First-principles data

With PBEsol, we obtain for L21 GaPd2Sc (structure optimized with r2SCAN) (remark: the lattice has imaginary phonons at 295 K in one or more functionals) a product ρλ of resistivity and mean free path (constant mean free path) of 9.56 ×10⁻¹⁶ Ω m².
With LAK, we obtain for PtTe2 in #164 (structure optimized with r2SCAN) (remark: without dispersion, so weakly bound layers or chains may lie too far apart) a product ρλ of resistivity and mean free path (constant mean free path, along a) of 27.2 ×10⁻¹⁶ Ω m², a product ρλ of resistivity and mean free path (constant mean free path, along c) of 23.3 ×10⁻¹⁶ Ω m² and a product ρλ of resistivity and mean free path (constant mean free path, from the conductivity's mean over directions) of 25.8 ×10⁻¹⁶ Ω m².
With HSE06, we obtain for Al9BaNi2 in #191 (structure optimized with r2SCAN) a product ρλ of resistivity and mean free path (constant mean free path, along a) of 21.4 ×10⁻¹⁶ Ω m², a product ρλ of resistivity and mean free path (constant mean free path, along c) of 16.8 ×10⁻¹⁶ Ω m² and a product ρλ of resistivity and mean free path (constant mean free path, from the conductivity's mean over directions) of 19.6 ×10⁻¹⁶ Ω m².
Calculations on AlLu in #57 (r2SCAN-optimized geometry with lattice parameters c < a < b) with r2SCAN with spin–orbit coupling yield a product ρλ of resistivity and mean free path (constant mean free path, along a) of 30.5 ×10⁻¹⁶ Ω m², a product ρλ of resistivity and mean free path (constant mean free path, along b) of 30.8 ×10⁻¹⁶ Ω m², a product ρλ of resistivity and mean free path (constant mean free path, along c) of 16.9 ×10⁻¹⁶ Ω m² and a product ρλ of resistivity and mean free path (constant mean free path, from the conductivity's mean over directions) of 24.1 ×10⁻¹⁶ Ω m².
Calculations on Al6Fe in #63 (relaxed using the r2SCAN functional, b the shortest axis and c the longest) with LAK yield a product ρλ of resistivity and mean free path (constant mean free path, along a) of 63.3 ×10⁻¹⁶ Ω m², a product ρλ of resistivity and mean free path (constant mean free path, along b) of 16.4 ×10⁻¹⁶ Ω m², a product ρλ of resistivity and mean free path (constant mean free path, along c) of 18.5 ×10⁻¹⁶ Ω m² and a product ρλ of resistivity and mean free path (constant mean free path, from the conductivity's mean over directions) of 22.9 ×10⁻¹⁶ Ω m².
Calculations on θ-CuGa2 in #123 with HSE06 (remark: not checked against measurements) yield a product ρλ of resistivity and mean free path (constant mean free path, along a) of 8.95 ×10⁻¹⁶ Ω m², a product ρλ of resistivity and mean free path (constant mean free path, along c) of 13.4 ×10⁻¹⁶ Ω m² and a product ρλ of resistivity and mean free path (constant mean free path, averaged over directions) of 10.1 ×10⁻¹⁶ Ω m².
Calculations on CdGeSr in #62 (relaxed using the r2SCAN functional, b the shortest axis and c the longest) with r2SCAN with spin–orbit coupling (remark: its Fermi surface is small, so slight doping could change this greatly) yield a product ρλ of resistivity and mean free path (constant mean free path, along a) of 228 ×10⁻¹⁶ Ω m², a product ρλ of resistivity and mean free path (constant mean free path, along b) of 173 ×10⁻¹⁶ Ω m², a product ρλ of resistivity and mean free path (constant mean free path, along c) of 129 ×10⁻¹⁶ Ω m² and a product ρλ of resistivity and mean free path (constant mean free path, from the conductivity's mean over directions) of 167 ×10⁻¹⁶ Ω m².
Calculations on B33 HfPt (geometry optimized at the r²SCAN level, axis convention a < c < b) with r2SCAN with spin–orbit coupling (remark: the lattice has imaginary phonons at 295 K in one or more functionals) yield a product ρλ of resistivity and mean free path (constant mean free path, along a) of 12.8 ×10⁻¹⁶ Ω m², a product ρλ of resistivity and mean free path (constant mean free path, along b) of 23.6 ×10⁻¹⁶ Ω m², a product ρλ of resistivity and mean free path (constant mean free path, along c) of 21.0 ×10⁻¹⁶ Ω m² and a product ρλ of resistivity and mean free path (constant mean free path, from the conductivity's mean over directions) of 17.8 ×10⁻¹⁶ Ω m².
With LAK, we obtain for Heusler CuRh2Sn in #225 (remark: not checked against measurements) a product ρλ of resistivity and mean free path (constant mean free path) of 13.4 ×10⁻¹⁶ Ω m².
Calculations on AsLuPt in #194 (structure optimized with r2SCAN) with r2SCAN with spin–orbit coupling yield a product ρλ of resistivity and mean free path (constant mean free path, along a) of 44.2 ×10⁻¹⁶ Ω m², a product ρλ of resistivity and mean free path (constant mean free path, along c) of 16.5 ×10⁻¹⁶ Ω m² and a product ρλ of resistivity and mean free path (constant mean free path, from the conductivity's mean over directions) of 28.3 ×10⁻¹⁶ Ω m².
Calculations on A15 SbTa3 (structure optimized with r2SCAN) with PBEsol yield a product ρλ of resistivity and mean free path (constant mean free path) of 30.3 ×10⁻¹⁶ Ω m².
Calculations on LiGe in I41/a (r2SCAN structure) with HSE06 (remark: its Fermi surface is small, so slight doping could change this greatly) yield a product ρλ of resistivity and mean free path (constant mean free path, along a) of 227 ×10⁻¹⁶ Ω m², a product ρλ of resistivity and mean free path (constant mean free path, along c) of 277 ×10⁻¹⁶ Ω m² and a product ρλ of resistivity and mean free path (constant mean free path, from the conductivity's mean over directions) of 242 ×10⁻¹⁶ Ω m².
Calculations on Hf5Si3 in P63/mcm (r2SCAN structure) with r2SCAN with spin–orbit coupling yield a product ρλ of resistivity and mean free path (constant mean free path, along a) of 31.1 ×10⁻¹⁶ Ω m², a product ρλ of resistivity and mean free path (constant mean free path, along c) of 16.8 ×10⁻¹⁶ Ω m² and a product ρλ of resistivity and mean free path (constant mean free path, from the conductivity's mean over directions) of 24.2 ×10⁻¹⁶ Ω m².
With LAK, we obtain for Ga5Zr3 in #63 (relaxed using the r2SCAN functional, b the shortest axis and c the longest) a product ρλ of resistivity and mean free path (constant mean free path, along a) of 24.8 ×10⁻¹⁶ Ω m², a product ρλ of resistivity and mean free path (constant mean free path, along b) of 24.9 ×10⁻¹⁶ Ω m², a product ρλ of resistivity and mean free path (constant mean free path, along c) of 19.9 ×10⁻¹⁶ Ω m² and a product ρλ of resistivity and mean free path (constant mean free path, from the conductivity's mean over directions) of 22.9 ×10⁻¹⁶ Ω m².
With r²SCAN, we obtain for MoNiP8 in P-31c (r2SCAN structure) a product ρλ of resistivity and mean free path (constant mean free path, along a) of 102 ×10⁻¹⁶ Ω m², a product ρλ of resistivity and mean free path (constant mean free path, along c) of 59.5 ×10⁻¹⁶ Ω m² and a product ρλ of resistivity and mean free path (constant mean free path, from the conductivity's mean over directions) of 82.5 ×10⁻¹⁶ Ω m².
Calculations on InPt2Sr2 in #15 (r2SCAN-relaxed structure, b < c < a) with HSE06 yield a product ρλ of resistivity and mean free path (constant mean free path, from the conductivity's mean over directions) of 40.7 ×10⁻¹⁶ Ω m².